antiperovskite Co₃InN, spins ferromagnetic
functional: r2SCAN
density of electronic states g(E) within roughly 0.4 eV on either side of the Fermi level: 0.407 states/eV per atom
DOS spin polarization near E_F: -52.76 %
maximum local spin moment: 1.107 μ_B

Ti3VO8 (Cmmm)
functional: TPSS
remark: doubtful
density of electronic states g(E) within roughly 0.4 eV on either side of the Fermi level: 0.251 states/eV per atom
DOS spin polarization near E_F: 88.55 %